## amorphous In-Ga-Zn oxide (In:Ga:Zn = 2:1:3), Zn atom (bonded to 4 O; 3.17 Å from the defect) at an O vacancy (charge 0; the missing O was bonded to 1 In and 3 Zn; nearest metals In at 1.4 Å, Zn at 1.9 Å, Zn at 2.0 Å, Zn at 2.2 Å and Zn at 3.2 Å)
r²SCAN results
remark: such values missed their lab check; a learned potential made the glass
⁶⁷Zn NQCC (C_Q): 16.3 MHz
η (EFG): 0.40

## non-crystalline Ga-Zn oxide of metal composition Ga:Zn = 1:2, Zn atom (bonded to 4 O at 1.96 to 2.07 Å), defect-free quenched configuration #7
r²SCAN results
remark: such values missed their lab check; a learned potential made the glass
⁶⁷Zn NQCC (C_Q): 20.4 MHz
η (EFG): 0.68

## non-crystalline In-Zn oxide of metal composition In:Zn = 1:2, Zn atom (bonded to 4 O at 1.93 to 2.07 Å), defect-free quenched configuration #5
HSE06 on r²SCAN geometries results
remark: such values missed their lab check; a learned potential made the glass
⁶⁷Zn NQCC (C_Q): -16.8 MHz

## amorphous Ga-Zn oxide (Ga:Zn = 1:5), Zn atom (bonded to 4 O at 1.93 to 2.09 Å), defect-free, quenched sample 7
r²SCAN results
remark: such values missed their lab check; a learned potential made the glass
⁶⁷Zn NQCC (C_Q): -18.1 MHz
η (EFG): 0.69

## non-crystalline Ga-Zn oxide of metal composition Ga:Zn = 1:1, Zn atom (bonded to 3 O and 1 H; to 4 O without the defect; 1.77 Å from the defect) at an O vacancy holding two H (charge +2; as one H on metal and a hydroxyl; the missing O was bonded to 2 Ga and 1 Zn; nearest metals Ga at 1.5 Å, Zn at 2.4 Å, Ga at 2.5 Å, Zn at 3.1 Å and Zn at 3.3 Å)
HSE06 on r²SCAN geometries results
remark: such values missed their lab check; a learned potential made the glass
⁶⁷Zn NQCC (C_Q): 21.0 MHz

## a-In–Ga–Zn–O with cation ratio In:Ga:Zn = 1:1:2, Zn atom (bonded to 4 O; 3.31 Å from the defect) at an O vacancy (charge 0; the missing O was bonded to 1 In and 2 Zn; nearest metals Zn at 1.6 Å, Zn at 1.6 Å, In at 2.1 Å, Zn at 2.8 Å and In at 3.0 Å)
HSE06 on r²SCAN geometries results
remark: such values missed their lab check; a learned potential made the glass
⁶⁷Zn NQCC (C_Q): -26.9 MHz

## non-crystalline In-Zn oxide of metal composition In:Zn = 1:3, Zn atom (bonded to 4 O; 2.67 Å from the defect) at an O vacancy (charge +2; the missing O was bonded to 1 In and 3 Zn; nearest metals Zn at 2.4 Å, In at 2.4 Å, Zn at 2.5 Å, Zn at 2.7 Å and Zn at 2.9 Å)
HSE06 on r²SCAN geometries results
remark: such values missed their lab check; a learned potential made the glass
⁶⁷Zn NQCC (C_Q): 24.6 MHz

## non-crystalline In-Zn oxide of metal composition In:Zn = 1:5, Zn atom (bonded to 4 O; 3.73 Å from the defect) at an O vacancy holding one H (charge +1; as H on metal; the missing O was bonded to 4 Zn; nearest metals Zn at 1.9 Å, Zn at 2.0 Å, Zn at 2.0 Å, Zn at 2.6 Å and In at 3.0 Å)
r²SCAN results
remark: such values missed their lab check; a learned potential made the glass
⁶⁷Zn NQCC (C_Q): 15.5 MHz
η (EFG): 0.82